In2GaAlP4 [P1, No. 1], germanium dopant on a gallium site (Ge(Ga)), -2% biaxial strain in the (001) plane (indexed on the ordered cell), 1 in 4
functional: GGA-PBEsol
lattice constant a: 3.918 Å
cell length b: 6.787 Å
lattice constant c: 7.086 Å
average of the 4 shortest interatomic distances from the doping site: 2.370 Å
relative change in volume per atom: 0.583 %

A15 Nb3Al
functional: PW91
DOS near E_F (about ±0.4 eV): 1.319 states/eV per atom

YInSc8Ga2N12 [C2/m]
functional: GGA-PBEsol
hole effective mass (harmonic mean over directions): 0.377 mₑ
maximum phonon frequency at Γ (simulation cell): 672.1 cm⁻¹

ordered SnS0.25Se1.75 [Pm, No. 6], sheet, layer count 1
functional: r²SCAN+D3(BJ)-ATM
remark: doubtful
electron affinity: 5.25 eV

HfVB2 (110) surface [Pmn21, No. 31], 8.2 Å thick film
functional: GGA-PBEsol
DOS near E_F (about ±0.2 eV): 0.542 states/eV per atom

MgCd2PAs [P3m1, No. 156], neutral cadmium vacancy (V(Cd)) (next to 3 As, 3 Cd and 1 P), 30-atom supercell, referenced to the pure elements
functional: LDA
remark: doubtful: it includes the strain energy of another functional's geometry
formation energy E_f: 1.26 eV

Co2NiCu [Pmm2, No. 25], platinum dopant on a copper site (Pt(Cu)), 25% Pt-doped
functional: GGA-PBEsol
DOS near E_F (about ±0.4 eV): 1.066 states/eV per atom
degree of spin polarisation around E_F: -68.90 %
net magnetic moment of the simulation cell (spin only): 16.44 μB
maximum atom-resolved spin moment: 1.775 μB

CaCo2P2 (100) surface [I4/mmm, No. 139], 3.9 Å thick film
functional: GGA-PBE
mean nearest-neighbour distance: 2.227 Å
slab thickness d between the centres of the outermost atoms: 2.716 Å
shortest interatomic contact: 2.088 Å

Ta5NbN6 (10-10) surface [P-62m, No. 189], 9.0 Å thick film
functional: LDA
theoretical VBM–CBM gap: 0.00 eV

Ag2CuIn (11-20) surface [P3m1, No. 156], 7.4 Å thick film
functional: GGA-PBE
E_vac − E_F: 4.16 eV

PbSn3O4 [Amm2, No. 38], sheet, 2-layer stack
functional: HSE06@PBE
remark: doubtful
electron affinity: 2.53 eV

In, (111) film, about 9 Å thick
functional: GGA-PBE
theoretical VBM–CBM gap: 0.00 eV